{"compound": "Ba1 Ge1 O3", "space_group": "P-62m", "method": "r²SCAN", "gap slope with pressure [meV/GPa]": 49.2, "calculated gap slope with log volume [eV]": -2.54, "calculated least direct gap slope with log volume [eV]": -2.54, "hydrostatic bulk modulus [GPa]": 51.5}
{"compound": "Cs1 F6 K1 W1", "space_group": "P-31c", "method": "r2SCAN+U", "other spins edge below the valence band top [eV]": 3.78, "other spins edge above the conduction band bottom [eV]": 0.95}
{"compound": "Hf1 Ni2 Sb2 Sc1", "space_group": "I-42d", "method": "r²SCAN", "colour CIELAB (L*)": 72, "colour CIELAB (a*)": -2, "colour CIELAB (b*)": -1, "colour CIELAB (C*)": 3}
{"compound": "Ca2 In1 Mg3 Pt2", "space_group": "Cm", "method": "r²SCAN", "formation energy [eV/atom]": -0.73}